First-principles data

We ran r²SCAN on the P dopant occupying Si site 1 in layer 3 of an amorphous Ti₀.₅₀(Si,Ge)0.50 contact to Si₀.₅Ge₀.₅ (2 Ge and 2 Si nearest neighbors, sample 9) and found that its dopant-induced volume change is 6.60 Å^3, its residual energy E_res after removing the dopant is 0.0028 eV and its absolute value of the volume change that persists after the dopant is removed is 0.35 Å^3.
We ran PET-MAD (a learned potential) on chemisorbed O on 1 ML Tc/Nb(110) and found that its O adsorption energy at 1/4 ML coverage is -4.87 eV, its oxygen adsorption energy for the coverage step from 1/4 to 1/2 ML is -4.02 eV, its O adsorption energy (θ = 1/2 → 1 ML) is -3.46 eV and its ω_⊥ of adsorbed O at θ = 1/4 ML is 267 cm-1.
We ran PET-MAD (a learned potential) on As hopping along Ge(for Si¹⁺)-O-Si⁴⁺ at a Si(111)/SiO2 interface, model A (across 17: Si-O-Si 139°) at +0.4% strain and found that its E_form vs. the atom in crystalline Si is 4.00 eV and its reaction energy ΔE for the diffusion step is 0.382 eV.
When the Co Σ17(530) grain boundary is calculated with PET-MAD (a learned potential), the γ_GB is 1.40 J/m² and the excess volume V_ex is 0.218 Å.
We ran BEEF-vdW (Quantum ESPRESSO, k points: 12) on oxygen on a monolayer of Pt on Ir on Pd(111) at +0.5% strain and found that its O adsorption energy at 1/4 ML coverage is -0.892 eV, its oxygen adsorption energy for the coverage step from 1/4 to 1/2 ML is -0.538 eV, its O adsorption energy (θ = 1/2 → 1 ML) is 0.175 eV and its ω_⊥ of adsorbed O at θ = 1/4 ML is 413 cm-1.
We ran RPA (VASP) on O* on strained Al(111) (ε = +6%) and found that its O adsorption energy at 1/4 ML coverage is -4.38 eV.
We ran PET-MAD (a learned potential) on the Cu Σ5(310) GB with interstitial C (site 2) and substitutional S (large-volume site) and found that its GB segregation energy E_seg per defect is -0.234 eV, its γ_GB is 0.574 J/m² and its excess volume V_ex is 1.29 Å.
We ran PET-MAD (a learned potential) on a Σ3(112) grain boundary in Cu with C in hole 3 and its roomy atom taken out and its tight atom taken out and found that its GB segregation energy E_seg per defect is -0.425 eV, its γ_GB is 1.78 J/m² and its excess volume V_ex is 1.26 Å.
We ran PET-MAD (a learned potential) on a Σ3(111) grain boundary in Mo with O at interstitial sites 1 and 3 (3-fold supercell) and found that its GB segregation energy E_seg per defect is -1.86 eV and its excess volume V_ex is 0.447 Å.
We ran PET-MAD (a learned potential) on the Si jump Si²⁺ → O → C with carbon in place of Si³⁺ in Si(110)/SiO₂ interface model D (across no. 12, Si-O-Si bond angle of 134°, strain ε = -1.8%) and found that its E_form vs. the atom in crystalline Si is 3.03 eV and its reaction energy ΔE for the diffusion step is -1.14 eV.
We ran PET-MAD (a learned potential) on oxygen on a monolayer of Ni on Cu(111) at -4% strain and found that its O adsorption energy at 1/4 ML coverage is -3.64 eV, its oxygen adsorption energy for the coverage step from 1/4 to 1/2 ML is -2.46 eV, its O adsorption energy (θ = 1/2 → 1 ML) is -0.659 eV and its ω_⊥ of adsorbed O at θ = 1/4 ML is 560 cm-1.
We ran MP2 (PySCF) on the insertion of SiHCl into the H₃SiH₂Si–OH bond and found that its binding energy E_b of the complex is 65.12 kJ/mol, its energy barrier of the insertion reaction is -35.03 kJ/mol and its overall reaction energy is -222.42 kJ/mol.
We ran r²SCAN (our DFT code, on a learned potential's structure) on a Σ13(510) grain boundary in Cu with S in hole 1 and O in hole 3 and its roomy atom taken out and its tight atom taken out and found that its area-specific resistance is 1.233 fΩ m².
We ran the mean of r²SCAN and BEEF-vdW on chemisorbed O on 1 ML Cu/Ru(0001) and found that its O adsorption energy at 1/4 ML coverage is -1.93 eV, its oxygen adsorption energy for the coverage step from 1/4 to 1/2 ML is -0.832 eV, its O adsorption energy (θ = 1/2 → 1 ML) is 0.621 eV, its ΔWF at 1/4 ML coverage is 0.89 eV, its ω_⊥ of adsorbed O at θ = 1/4 ML is 409 cm-1 and its swap energy of the two topmost layers of the oxygen-covered surface is 0.17 eV atom⁻¹.
We ran r²SCAN (VASP, relaxed) on a-Ti₀.₆₂(Si,Ge)0.38/Si₀.₅Ge₀.₅ contact sample 3 with interstitial S in the film (site 1, neighbors: 2 Ti, 3 Ge, 2 Si) and found that its energy of segregation from the bulk is -1.24 eV, its electron barrier height shift is -0.157 eV and its dopant-induced volume change is 8.90 Å^3.
We ran PET-MAD (a learned potential) on a 2-fold supercell of the molybdenum Σ3(112) grain boundary containing an open-site vacancy and substitutional sulfur on the compressed site and found that its GB segregation energy E_seg per defect is -0.847 eV, its γ_GB is 1.21 J/m² and its excess volume V_ex is 0.848 Å.
We ran PET-MAD (a learned potential) on C hopping along NH(for O)-Si⁴⁺-O at a Si(001)/SiO2 interface, model A (around 4: Si-O-Si 126° and 162°) and found that its reaction energy ΔE for the diffusion step is 0.960 eV and its E_m is 3.35 eV.
When P for Si in plane 1 (site 5, with 1 Ti and 4 Si as neighbours) at a contact of amorphous Ti0.50Si0.50 on Si, wide sample 6 is calculated with a tunnelling model on r²SCAN (VASP, relaxed, k points: 3), the decimal logarithm of the specific contact resistivity in ohm cm² is -9.18.
We ran r²SCAN (our DFT code, relaxing) on a Σ7 twist (111) grain boundary in Cu, second form and found that its excess volume V_ex is 0.282 Å and its area-specific resistance is 0.165 fΩ m².
We ran the mean of r²SCAN and BEEF-vdW on O2 on Pt(111), bare and found that its energy barrier for O₂ dissociation is 0.00 eV, its adsorption energy of dissociatively adsorbed O₂ is -1.98 eV and its surface work function (WF) before interaction with the incident O₂ is 5.77 eV.
We ran PET-MAD (a learned potential) on O* on strained Y(0001) (ε = +5%) and found that its O adsorption energy at 1/4 ML coverage is -7.51 eV, its oxygen adsorption energy for the coverage step from 1/4 to 1/2 ML is -7.35 eV, its O adsorption energy (θ = 1/2 → 1 ML) is -7.28 eV and its ω_⊥ of adsorbed O at θ = 1/4 ML is 198 cm-1.
When O* on strained Zr(0001) (ε = -1.3%) is calculated with PET-MAD (a learned potential), the O adsorption energy at 1/4 ML coverage is -7.07 eV, the oxygen adsorption energy for the coverage step from 1/4 to 1/2 ML is -6.71 eV, the O adsorption energy (θ = 1/2 → 1 ML) is -6.57 eV and the ω_⊥ of adsorbed O at θ = 1/4 ML is 456 cm-1.
We ran LDA (Quantum ESPRESSO, on a learned potential's structure) on a Σ11(332) grain boundary in Cu with P in hole 1 and found that its GB segregation energy E_seg per defect is -0.228 eV and its γ_GB is 0.778 J/m².
When atomic oxygen on the W(110) surface following a 4 L O₂ exposure at 200 K is calculated with PET-MAD (a learned potential), the adsorption energy of the last-adsorbed oxygen atoms is -4.42 eV and the ⟨E_ads(O)⟩ is -4.77 eV.